DFT results

Formula & Symmetry & System & Functional & Remark & Result \\
\hline
NbMoS2Se2 & P3m1 & neutral missing Se atom (VSe) (next to 3 Nb), supercell of 24 atoms & optB88-vdW & doubtful & density of states within about 0.4 eV of the Fermi energy 0.234 states/eV per atom \\
molybdenum mononitride & P3m1 & P-on-N substitution (PN), 1 of 18 replaced & PW91 & - & density of states within about 0.4 eV of the Fermi energy 0.541 states/eV per atom \\
PtNiSi2 & Pmn21 & Fe-on-Pt substitution (FePt), doped with 25% iron & DFT-LDA & - & density of states within about 0.4 eV of the Fermi energy 0.315 states/eV per atom \\
ordered Ta0.6Nb0.4C & R-3m & B-on-C substitution (BC) (next to 6 Nb), doped with 20% boron & SCAN & - & density of states within about 0.4 eV of the Fermi energy 0.308 states/eV per atom \\
RhIrO4 & Pmn21 & N substituting for O (next to 3 Rh), 12.5% N & DFT (PBE) & - & density of states within about 0.4 eV of the Fermi energy 0.438 states/eV per atom \\
ZrTa2Si6 & C222 & neutral missing Si atom (VSi) (10-fold site), supercell of 36 atoms & DFT (PBE) & - & density of states within about 0.4 eV of the Fermi energy 0.327 states/eV per atom \\
CoAl4 & R-3m & Mn-on-Co substitution (MnCo), doped with 25% manganese & DFT (PBEsol) & - & density of states within about 0.4 eV of the Fermi energy 0.520 states/eV per atom; spin polarization ratio near the Fermi energy -14.50 %; M_tot per cell 4.446 μ_B; maximum site-projected spin moment 2.688 μ_B \\
NbWS4 & P-6m2 & neutral missing Nb atom (VNb), supercell of 24 atoms & vdW-DF-C09 & - & density of states within about 0.4 eV of the Fermi energy 0.261 states/eV per atom \\
Ru3Cu3Al2 & R-3m & - & DFT (PBE) & - & density of states within about 0.4 eV of the Fermi energy 0.685 states/eV per atom \\
Pd2PtCo3O6 & C2/m & - & DFT (PBE) & - & density of states within about 0.4 eV of the Fermi energy 0.257 states/eV per atom \\
CoNiSi4 & Fddd & neutral missing Ni atom (VNi), supercell of 24 atoms & DFT (PBE) & - & density of states within about 0.4 eV of the Fermi energy 0.253 states/eV per atom \\
TaSnSe4 & P-3m1 & neutral missing Sn atom (VSn), supercell of 24 atoms & r2SCAN+rVV10 & - & density of states within about 0.4 eV of the Fermi energy 0.599 states/eV per atom \\
Zr2Pt3S2Se8 & P-3m1 & - & vdW-DF & - & density of states within about 0.4 eV of the Fermi energy 0.166 states/eV per atom \\
Pt3PdGe2Si2 & Pm & - & r2SCAN meta-GGA & - & density of states within about 0.4 eV of the Fermi energy 0.255 states/eV per atom \\
zirconium trialuminide & C2/m & - & DFT (PBEsol) & - & density of states within about 0.4 eV of the Fermi energy 0.272 states/eV per atom \\
Bi2P2Te3 & C2/m & - & r2SCAN meta-GGA & - & density of states within about 0.4 eV of the Fermi energy 0.284 states/eV per atom \\
Ga4AsBi3 & Amm2 & Se-on-As substitution (SeAs), 1 of 4 replaced & DFT (PBE) & - & density of states within about 0.4 eV of the Fermi energy 0.170 states/eV per atom \\
covellite copper(II) sulfide & P63/mmc & N-on-S substitution (NS) (4-fold site), doped with 16.7% nitrogen & RPBE & - & density of states within about 0.4 eV of the Fermi energy 0.360 states/eV per atom \\
NbW2MoSe8 & Pmm2 & S substituting for Se (site 1 of 4), 1 in 16 & PBE+D3(BJ) & - & density of states within about 0.4 eV of the Fermi energy 0.281 states/eV per atom \\
Si4GeC3 & P-43m & neutral Si antisite on the Ge site (SiGe), supercell of 32 atoms & DFT (PBEsol) & doubtful & density of states within about 0.4 eV of the Fermi energy 0.110 states/eV per atom \\
copper iron selenide & P4/nmm & - & rev-vdW-DF2 & - & density of states within about 0.4 eV of the Fermi energy 0.840 states/eV per atom \\
NbW2S4Se2 & Cm & Br substituting for S (site 3 of 4), 1 in 12 & PBE+D3(BJ) & doubtful & density of states within about 0.4 eV of the Fermi energy 0.233 states/eV per atom \\
Pt2CuAl6 & P-3m1 & neutral Pt-on-Al antisite (next to 6 Al, 3 Cu and 1 Pt), 36-atom cell & optB88-vdW & - & density of states within about 0.4 eV of the Fermi energy 0.361 states/eV per atom \\
fcc technetium & - & - & DFT (PBE) & - & density of states within about 0.4 eV of the Fermi energy 1.084 states/eV per atom \\
Ru7Ir3 & P3m1 & Mn-on-Ru substitution (MnRu) (site 6 of 7), doped with 4.76% manganese & PW91 & - & density of states within about 0.4 eV of the Fermi energy 0.861 states/eV per atom \\
ordered Si0.5Sn0.5 & Fm-3m & - & AM05 & doubtful & density of states within about 0.4 eV of the Fermi energy 0.627 states/eV per atom \\
LaNiZn & P31m & Fe substituting for Ni (6-fold site), 1 in 9 & DFT (PBEsol) & - & density of states within about 0.4 eV of the Fermi energy 0.717 states/eV per atom; spin polarization ratio near the Fermi energy -5.43 %; M_tot per cell 1.41 μ_B; maximum site-projected spin moment 1.865 μ_B \\
Al4NAs2Sb & Pmm2 & P substituting for As (site 1 of 2), 1 in 8 & DFT-LDA & - & density of states within about 0.4 eV of the Fermi energy 0.097 states/eV per atom \\
Cr3Si-type triniobium aluminide & - & - & DFT (PBEsol) & - & density of states within about 0.4 eV of the Fermi energy 1.267 states/eV per atom \\
Si3C & R3m & Al-on-Si substitution (AlSi) (next to 3 C), 1 of 21 replaced & r2SCAN meta-GGA & - & density of states within about 0.4 eV of the Fermi energy 0.129 states/eV per atom \\
Si2CGe & P-4m2 & - & revPBE & - & density of states within about 0.4 eV of the Fermi energy 0.188 states/eV per atom \\
Ti3CN2 & P-3m1 & neutral missing Ti atom (VTi) (next to 6 N), supercell of 24 atoms & DFT-LDA & - & density of states within about 0.4 eV of the Fermi energy 0.242 states/eV per atom \\